We ran DFT-r2SCAN on CsKAgF5 (space group Pmmm) and found that its average distance d_avg from K to the 10 nearest atoms is 2.948 Å.